DFT results

[revTPSS] Au4In3Sn (space group Pmm2), +1.5% biaxial strain in the (010) plane (remark: doubtful: the k-mesh, or the interpolation on it, may be too coarse): DOS near EF (about ±0.2 eV) = 0.314 states/eV per atom
[GGA-PBE] GeSi2O6 (space group C2, #5), uniaxial [001] strain of +2%, laterally clamped: conduction-band effective mass = 0.64 m_e
[PET-OMAD-S (machine-learned potential)] rhombohedral LaAlO3 (space group R-3c), at 2 GPa: enthalpy relative to the Imma phase = -0.310 meV/atom
[GGA-PBE] WSeTe (space group Amm2, #38) (remark: doubtful: it includes the strain energy of another functional's geometry): configurational energy (Pnnm ordering taken as zero) = 18.31 meV/atom
[PBE+SOC] GeTe, 2D slab, biaxially strained in plane by -1%: calculated Eg = 0.37 eV
[MACE-MPA-0 (machine-learned potential)] MgCdSc4O8 (space group F-43m): V/N = 12.8 Å3/atom
[GGA-PBE] Ga3N2As (space group I-4m2), -1.5% biaxial strain in the (100) plane: V/N = 14.8 Å3/atom
[SevenNet-l3i5 (machine-learned potential)] TiIrO3 (space group R3c): lowest zone-center optical phonon frequency (negative if imaginary) = 54.91 cm⁻¹